DFT results

atomic C adsorbed on Ru(0001) precovered with 5.9 CO per nm², 1.02 nm² cell | rev-vdW-DF2 | minimum adsorbate–surface C–Ru distance 1.90 Å